When NaAlO2 (orthorhombic, Pna21) is measured, the density is 2.754 g/cm³. NaAlO2 (P41212) was studied in r2SCAN, where its density equals 2.74 g cm⁻³, its decomposition energy (negative if stable) equals -103 meV atom⁻¹ and its E_coh equals 5.40 eV per atom. Br6TaTe2 (P-1) was studied in r2SCAN+rVV10, where its density equals 5.19 g cm⁻³, its decomposition energy (negative if stable) equals 11 meV atom⁻¹ and its E_coh equals 3.22 eV per atom. Co4FeZr3 (Im-3m) was studied in r2SCAN, where its density equals 7.69 g cm⁻³, its decomposition energy (negative if stable) equals 117 meV atom⁻¹, its E_coh equals 5.26 eV per atom and its Fermi-level density of states equals 0.50 per eV per atom. Within r2SCAN+rVV10, PH2Cl (Pnma) is found to have a density of 1.72 g cm⁻³, a decomposition energy (negative if stable) of 101 meV atom⁻¹ and an E_coh of 2.67 eV per atom.